1. the reaction Ru(hfac)2(CO)2* → Ru(hfac)2(CO)* + CO* on Ru(0001) precovered with 5.0 O per nm², 1.59 nm² cell, hfac: hexafluoroacetylacetonate: rev-vdW-DF2 (remark: this method missed its lab check on clean surfaces' barriers; any barrier to entering the layer is left out) transition-state energy relative to the gas-phase reactant -2.13 eV
2. IrH(PF3)4(ads) → Ir(PF3)4(ads) + H(ads) on Ir(111) at an O precoverage of 5.0 nm⁻², surface cell area 1.61 nm²: r2SCAN+rVV10//rev-vdW-DF2 (remark: the same calculation in rev-vdW-DF2 missed its lab check on clean surfaces' barriers; any barrier to entering the layer is left out; the saddle is mainly another motion than the bond's breaking) transition-state energy relative to the gas-phase reactant -0.92 eV
3. cyclo[CH(CH3)CH2CH2CH2CH2]* + * → cyclo[C(CH3)CH2CH2CH2CH2]* + H* on Si-terminated ZrSi2(021), Miller indices referred to axes with c < a < b: RPBE//rev-vdW-DF2 transition-state energy relative to the gas-phase reactant 1.59 eV
4. MoO2Cl2(ads) → MoO2Cl(ads) + Cl(ads) on Mo(321) at a Si precoverage of 5.4 nm⁻², surface cell area 1.11 nm²: r2SCAN+rVV10//rev-vdW-DF2 (remark: the same calculation in rev-vdW-DF2 missed its lab check on clean surfaces' barriers; the barrier may be too high, as the path starts above the reactants' lowest state) transition-state energy relative to the gas-phase reactant -3.64 eV
5. the reaction MoOCl4* → MoOCl3* + Cl* on Si-terminated tetragonal MoSi2(112) precovered with 7.3 H per nm², 1.24 nm² cell: RPBE//rev-vdW-DF2 (remark: the saddle has no imaginary mode on a rigid slab; the surface itself rearranges; the layer rearranges into a higher form than its reference, and a lower one may exist; any barrier to entering the layer is left out) transition-state energy relative to the gas-phase reactant -0.36 eV
6. step Rh(acac)3* → Rh(acac)2* + acac* on the (211) face of rhodium precovered by 5.6 NH adsorbates per nm², 1.78 nm² cell, acac: acetylacetonate: r2SCAN+rVV10//rev-vdW-DF2 (remark: the same calculation in rev-vdW-DF2 missed its lab check on clean surfaces' barriers; any barrier to entering the layer is left out; DFT didn't follow the whole path; the slab's lower magnetic state isn't used) transition-state energy relative to the gas-phase reactant -0.51 eV
7. decomposition of Ni(CH2CHCH2)2* to Ni(CH2CHCH2)* + CH2CHCH2* on I-covered Ni/Si-terminated NiSi(111) at 5.2 I/nm², surface cell area 1.16 nm²: r2SCAN+rVV10//rev-vdW-DF2 (remark: the same calculation in rev-vdW-DF2 missed its lab check on clean surfaces' barriers; the saddle has no imaginary mode on a rigid slab; the surface itself rearranges) transition-state energy relative to the gas-phase reactant -0.86 eV, E_TS(covered) − E_TS(clean), both relative to the gas phase 2.07 eV
8. reaction Zr(CH3O)(MeCp)2(CH3)* → Zr(MeCp)2(CH3)* + CH3O* on Al-terminated D023-ZrAl3(110): RPBE//rev-vdW-DF2 (remark: the barrier may be too low, as DFT didn't follow the whole path) transition-state energy relative to the gas-phase reactant 0.95 eV
9. dissociation of NiCl2* into NiCl* and Cl* on the Si-terminated NiSi2(111) surface precovered with 15.6 Si atoms/nm², surface cell area 1.15 nm²: optB88-vdW//rev-vdW-DF2 (remark: the same calculation in rev-vdW-DF2 missed its lab check on clean surfaces' barriers) transition-state energy relative to the gas-phase reactant -3.05 eV, E_TS(covered) − E_TS(clean), both relative to the gas phase 0.04 eV
10. the reaction MoF6* → MoF5* + F* on Si-terminated Mo3Si(110) precovered with 5.9 CH3 per nm², 1.35 nm² cell: r2SCAN+rVV10//rev-vdW-DF2 (remark: the same calculation in rev-vdW-DF2 missed its lab check on clean surfaces' barriers; the layer rearranges into a higher form than its reference, and a lower one may exist; any barrier to entering the layer is left out; DFT didn't follow the whole path) transition-state energy relative to the gas-phase reactant -1.60 eV
11. N(CH3)2 elimination from Al(N(CH3)2)3* to Al(N(CH3)2)2* + N(CH3)2* on Al/Sc-terminated Al3Sc(111) with an I precoverage of 5.4 per nm², surface cell area 2.03 nm²: RPBE//rev-vdW-DF2 (remark: any barrier to entering the layer is left out) transition-state energy relative to the gas-phase reactant 1.94 eV
12. reaction Ru(CO)4* → Ru(CO)3* + CO* on Ru/Si-terminated CsCl-type RuSi(110) precovered with 10.3 H per nm², surface cell area 0.97 nm²: RPBE//rev-vdW-DF2 (remark: the layer rearranges into a higher form than its reference, and a lower one may exist; only an estimate, as no saddle converged) transition-state energy relative to the gas-phase reactant -1.25 eV
13. reaction Ni(CH2CHCH2)2* → Ni(CH2CHCH2)* + CH2CHCH2* on Ni-terminated δ-Ni2Si(100) (axes b < a < c) precovered with 6.7 CH3 per nm², surface cell area 1.05 nm²: RPBE//rev-vdW-DF2 (remark: the layer rearranges into a higher form than its reference, and a lower one may exist; DFT didn't follow the whole path) transition-state energy relative to the gas-phase reactant 3.05 eV
14. decomposition of Co(CO)3(NO)* to Co(CO)3* + NO* on H-covered Co/Si-terminated CoSi(100) at 12.8 H/nm², surface cell area 1.17 nm²: optB88-vdW//rev-vdW-DF2 (remark: the same calculation in rev-vdW-DF2 missed its lab check on clean surfaces' barriers; the layer rearranges into a higher form than its reference, and a lower one may exist; only an estimate, as no saddle converged; further bonds break past the saddle) transition-state energy relative to the gas-phase reactant 0.09 eV
15. H2* dissociation to 2 H* on Al3Ti(110) (Al-terminated, 8.6 I/nm² precoverage), surface cell area 1.4 nm²: r2SCAN+rVV10//rev-vdW-DF2 (remark: the same calculation in rev-vdW-DF2 missed its lab check on clean surfaces' barriers; the layer has a lower arrangement that the search missed; the surface itself rearranges; counts from the reactant's rearranged layer; the top may be too high, as its layer is in a higher form than the reactant's; the search may have missed a lower arrangement of the layer; may include a further rebuilding of the surface; a lower path may have been missed; DFT didn't follow the whole path) transition-state energy relative to the gas-phase reactant 1.26 eV
16. the reaction Al(CH3)2Cl* → Al(CH3)2* + Cl* on Al-terminated RuAl(100) precovered with 2.5 Me-amd per nm², 1.61 nm² cell, Me-amd: N,N'-dimethylacetamidinate: r2SCAN+rVV10//rev-vdW-DF2 (remark: the same calculation in rev-vdW-DF2 missed its lab check on clean surfaces' barriers; the saddle has no imaginary mode on a rigid slab; the layer rearranges into a higher form than its reference, and a lower one may exist; any barrier to entering the layer is left out) transition-state energy relative to the gas-phase reactant -1.18 eV
17. RhCl3* dissociation to RhCl2* + Cl* on the Si-terminated (011) surface of MnP-type RhSi, axes ordered b < a < c, with a precoverage of 12.6 Si per nm², surface cell area 1.58 nm²: rev-vdW-DF2 (remark: this method missed its lab check on clean surfaces' barriers; the surface itself rearranges; the layer rearranges into a higher form than its reference, and a lower one may exist; the search may have missed a lower arrangement of the layer; only an estimate, as no saddle converged) transition-state energy relative to the gas-phase reactant -5.66 eV
18. SiHCl3* → SiHCl2* + Cl* step on CoSi2(111) with Si termination and 4.0 Cp per nm² preadsorbed, surface cell area 1.49 nm²: RPBE//rev-vdW-DF2 (remark: the layer has a lower arrangement that the search missed; the barrier may be too low, as DFT didn't follow the whole path) transition-state energy relative to the gas-phase reactant 2.58 eV
19. the reaction AlCl2F* → AlCl2* + F* on Al/Ir-terminated IrAl(110) precovered with 11.7 F per nm², 1.02 nm² cell: RPBE//rev-vdW-DF2 (remark: the layer has a lower arrangement that the search missed; the surface itself rearranges; the layer rearranges into a higher form than its reference, and a lower one may exist; may include a further rebuilding of the surface; any barrier to entering the layer is left out; only an estimate, as no saddle converged) transition-state energy relative to the gas-phase reactant 1.21 eV